Ba₂MgF₆ (P3̄m1) / vdW-DF2 / harmonic mean of the directional hole effective masses 1.772 m₀
orthorhombic-II hafnium oxide (010), slab thickness = 9.9 Å / r²SCAN+rVV10 / E_vac − E_CBM 3.18 eV; vs lab value: HfO2 (phase not stated): electron affinity 2.5 eV
magnesium orthosilicate (010) (Fddd), slab thickness = 4.7 Å / HSE06 / surface formation energy 0.66 J/m²
Pd3Cu3In2 (Pmmm), Ag substituting for Pd (site 2 of 3), 1 in 12 / PBEsol / substitutional energy 1.12 eV
Sc₂GaAlN₄ (Pm), neutral V_Sc center (site 1 of 2), supercell size: 32 atoms, reference: pure elements / PBEsol (remark: doubtful: the run may have ended in a false, metastable or unconverged electronic or spin state) / defect formation energy 9.62 eV
InGaTe₃ (100) (C2), slab thickness = 19.1 Å / HISS+SOC (remark: doubtful: the cell's symmetry or starting geometry may have kept it from a lower structure) / calculated Eg (direct) 1.316 eV
PdAuO2 (P63/mmc), Ga substituting for Au, 1 in 8 / r²SCAN / lattice parameter along the a axis 3.249 Å / c 11.90 Å / mean dopant–neighbour distance over the 2 closest atoms 1.800 Å / atomic volume change ΔΩ/Ω0 0.399 %
Cu₅Co₂PtNi₆ (Cm) / r²SCAN / ΔEf 0.06 eV/atom
Sc₂InAlN₄ (P4mm) / DD-RSH-CAM / calculated width of the largest electronic gap close to EF 1.588 eV / calculated ε(lowest unoccupied) − ε(highest occupied) 1.588 eV
Cr₃Ir (Pm3̄n), In_Ir center, 1-in-8 replacement / TPSS / mean density of states in a window of roughly ±0.4 eV centred on EF 1.277 states/eV per atom
RuCu₄Al₅ (Cm), neutral V_Cu center (next to 6 Al, 3 Cu and 1 Ru), calculated in a cell of 30 atoms / PBEsol / mean density of states in a window of roughly ±0.4 eV centred on EF 0.357 states/eV per atom
HgSnBi₂ (112̄0) (R3̄m), slab thickness = 4.4 Å / optB86b-vdW / work function Φ 4.60 eV
zinc-blende beryllium polonide, neutral Hᵢ center, calculated in a cell of 32 atoms / r²SCAN / total spin magnetic moment of the cell 1 μ_B
AuTlBr₄ (C2/m) / SG4 (remark: doubtful) / harmonic mean of the directional hole effective masses 1.217 m₀
In₂Ga₄Te₅Se (Cm) / r²SCAN+D3(BJ) / calculated band gap 1.16 eV
Ca₆AuSb₂, (101̄0)-oriented film, thickness: approx. 14 Å, indexing: ordered cell / PBEsol / mean density of states in a window of roughly ±0.2 eV centred on EF 0.364 states/eV per atom
BaLa₂Zn₃ (P4/mmm), neutral V_Zn center (13-fold site), calculated in a cell of 24 atoms / r²SCAN+SOC / mean density of states in a window of roughly ±0.4 eV centred on EF 0.894 states/eV per atom
MgCu₂SnSe₄ (110) (Pmn2₁), slab thickness = 10.6 Å / r²SCAN+rVV10 / surface formation energy 0.43 J/m²
Ni₂CuIn (I4̄m2) / LDA / mean density of states in a window of roughly ±0.2 eV centred on EF 0.586 states/eV per atom / Fermi velocity averaged over the Fermi surface 4.906 10⁵ m/s
AuCu₂Sn₃ (P3̄m1), neutral Oᵢ center, calculated in a cell of 36 atoms / r²SCAN / maximum host-atom displacement 0.365 Å
Mg₂Zn₃S₅ (100) (Imm2), slab thickness = 5.8 Å / r²SCAN / E_vac − E_CBM 2.99 eV
Pt₂Pd₄GeSi₂ (P1), Ni_Pt center (3-fold site), 1-in-6 replacement / r²SCAN / mean density of states in a window of roughly ±0.4 eV centred on EF 0.219 states/eV per atom
Sn2Ge2Si3C (Pm) / WC (remark: doubtful: it includes the strain energy of another functional's geometry) / ΔEf 0.36 eV/atom
LaY₅Sn₃N₂ (Imm2) / r²SCAN / crystal density 5.666 g/cm3 / mean NN distance 2.564 Å / lattice parameter along the a axis 4.747 Å / lattice parameter b 4.757 Å / c 25.12 Å / average La nearest-neighbor distance 2.450 Å